formula  space group  method  mean electron effective mass [m_e]
Sr$_{3}$Fe$_{2}$O$_{8}$  R-3m, no. 166  r²SCAN+U  2.10
Mg$_{2}$PdO$_{4}$  Cmmm, no. 65  r²SCAN  0.99
Na3PaS4  Cmmm  r²SCAN  8.60
brizziite (sodium antimonate)  -  r²SCAN  0.42